Calculations on W₃Co₈Al (space group R3m, #160) with PET-OMat-S (machine-learned potential) yield a ΔE_f of 0.0 eV/atom.

Calculations on CuGe₂Sn₃O₆ (space group P4mm, #99) with rev-vdW-DF2 yield a ΔE_f of -1.2 eV/atom.

With PET-OMat-S (machine-learned potential), we obtain for hexagonal V₅Si₃ a ΔE_f of -0.5 eV/atom. Experimentally, V5Si3 (I4/mcm) has a formation enthalpy of -403.2 kJ/mol, or -0.5224 eV/atom (298 K).

With DFT-PBEsol, we obtain for LiTaO₃ (space group Cmcm, #63) a ΔE_f of -2.6 eV/atom. Experimentally, LiTaO3 (hexagonal, R3c) has a formation enthalpy of -1419.2 kJ/mol (298 K).

With TPSS, we obtain for Ta₂Si₃C₃Sn₂ (space group R3m, #160) (remark: doubtful: it includes the strain energy of another functional's geometry) a ΔE_f of 0.3 eV/atom.

With DFT-PBEsol, we obtain for ordered Sn₀.₁₈₇₅Ge₀.₈₁₂₅ (space group P3m1, #156) (remark: doubtful: it includes the strain energy of another functional's geometry) a ΔE_f of 0.1 eV/atom.

Calculations on Pb₃Ag₃AsP₂ (space group P6̄, #174) with r2SCAN+rVV10 (remark: doubtful: it includes the strain energy of another functional's geometry) yield a ΔE_f of 0.1 eV/atom.

With PET-OMat-S (machine-learned potential), we obtain for alpha-SnCN₂H₅I₃ (space group Amm2, #38) a ΔE_f of -0.4 eV/atom.

Calculations on Zr₂VSe₃Te₃ (space group P3m1, #156) with PBE+D3(BJ) yield a ΔE_f of -0.9 eV/atom.

With DFT-r2SCAN, we obtain for AgLiTa₂S₆ (space group Cmmm, #65) a ΔE_f of -0.8 eV/atom.

Calculations on Zn₆SeTe₅ (space group P3m1, #156) with DFT-PBEsol yield a ΔE_f of -0.4 eV/atom.

Calculations on Ta₆CN₂ (space group P3̄1c, #163) with DFT-PBE yield a ΔE_f of -0.8 eV/atom.

With DFT-PBE, we obtain for ZrTe (space group Fm3̄m, #225) (remark: doubtful: it includes the strain energy of another functional's geometry) a ΔE_f of -0.5 eV/atom.

Calculations on Ag₂NiSn (space group F4̄3m, #216) with DFT-PBEsol yield a ΔE_f of 0.0 eV/atom.

With DFT-r2SCAN, we obtain for IrNiCuAl₃ (space group Cmcm, #63) a ΔE_f of -0.5 eV/atom.

Calculations on FeMn2Ni (space group P4/mmm) with DFT (LDA) yield a ΔE_f of 0.0 eV/atom.

With DFT-r2SCAN, we obtain for ordered Cd₀.₆Zn₀.₄O (space group R3̄m, #166) (remark: doubtful: it includes the strain energy of another functional's geometry) a ΔE_f of -1.3 eV/atom.

Calculations on Ti5CN4 (space group I4/m) with PET-OMat-S (machine-learned potential) yield a ΔE_f of -1.6 eV/atom.

Calculations on Zr₃CN₂ (space group I4/mmm, #139) with MACE-MPA-0 (machine-learned potential) yield a ΔE_f of -1.5 eV/atom.

With DFT-PBEsol, we obtain for NaCl-type HgS a ΔE_f of -0.1 eV/atom. When HgS (phase not stated) is measured, the formation enthalpy is -58.2 kJ/mol (298 K).

Calculations on Ag₃Bi₂SbSe₆ (space group P3̄m1, #164) with DFT-r2SCAN yield a ΔE_f of -0.3 eV/atom.

Calculations on Sc5YN6 (space group P2/m) with optB88-vdW (remark: doubtful: it includes the strain energy of another functional's geometry) yield a ΔE_f of -2.2 eV/atom.

With DFT-PBEsol, we obtain for Sr₂SbVO₆ (space group P4/mmm, #123) a ΔE_f of -2.4 eV/atom.

Calculations on CoFe₇B₄ (space group Cmm2, #35) with vdW-DF-cx (remark: doubtful: it includes the strain energy of another functional's geometry) yield a ΔE_f of -0.4 eV/atom.